Calculated properties

With r2SCAN, we obtain for potassium monofluorocarbonate (P1) a formation enthalpy of -1.93 eV per atom.
With r2SCAN+rVV10, we obtain for Li2SnGeS4 (I-42m) a formation enthalpy of -0.87 eV per atom.
With r2SCAN+D4, we obtain for CdSbS2Br (C2/m) a formation enthalpy of -0.65 eV per atom.
With PBE, we obtain for Os2TiSi (osmium titanium silicide) (Fm-3m) a formation enthalpy of -0.60 eV per atom.
Calculations on PbMgSe2 (lead magnesium selenide) (P3m1) with rev-vdW-DF2 yield a formation enthalpy of -0.86 eV per atom.
With PBEsol, we obtain for BaPtP (barium platinum phosphide) (P-6m2) a formation enthalpy of -1.07 eV per atom.
With r2SCAN, we obtain for Y4Ge2C (I4/mmm) a formation enthalpy of -0.80 eV per atom.
With r2SCAN, we obtain for Cu2InGaS4 (copper indium gallium sulfide) (I-4) a formation enthalpy of -0.68 eV per atom.
Calculations on Cu2ScInO4 (copper scandium indium oxide) (R-3m) with HSE06 yield a formation enthalpy of -1.87 eV per atom.
With r2SCAN+rVV10, we obtain for RbTl2BSe3 (P2_13) a formation enthalpy of -0.60 eV per atom.
Calculations on MgHfH4 (R-3m) with r2SCAN yield a formation enthalpy of -0.40 eV per atom.
Calculations on BeAlF5 (beryllium aluminum fluoride) (Cc) with r2SCAN+rVV10 yield a formation enthalpy of -3.73 eV per atom.
Calculations on BaRuP (P4/nmm) with optB86b-vdW yield a formation enthalpy of -0.87 eV per atom.
Calculations on TaOICl (C2/m) with r2SCAN+rVV10 yield a formation enthalpy of -1.81 eV per atom.
Calculations on PdAlO2 (P63/mmc) with r2SCAN yield a formation enthalpy of -2.23 eV per atom.
With r2SCAN+rVV10, we obtain for trilithium niobate (C2/m) a formation enthalpy of -2.63 eV per atom.
With PBEsol, we obtain for LaY intermetallic (I4_1/amd) a formation enthalpy of 0.04 eV per atom.
With r2SCAN+rVV10, we obtain for Rb2KNaO2 (rubidium potassium sodium oxide) (Ibam) a formation enthalpy of -1.20 eV per atom.
Calculations on orthorhombic trilithium hexafluorovanadate with r2SCAN+U yield a formation enthalpy of -3.20 eV per atom.
Calculations on LiLaSbAs (P4/nmm) with r2SCAN yield a formation enthalpy of -1.16 eV per atom.
With r2SCAN+rVV10, we obtain for Sr4SiAs4 (P-43m) (without spin polarization) a formation enthalpy of -1.09 eV per atom.
With r2SCAN, we obtain for LiAlSi3O8 (C2) a formation enthalpy of -2.97 eV per atom.
Calculations on LiCuSe (lithium copper selenide) (P4/nmm) with r2SCAN yield a formation enthalpy of -0.71 eV per atom.
Calculations on Ge2TeSe (R3m) with r2SCAN+rVV10 yield a formation enthalpy of -0.10 eV per atom.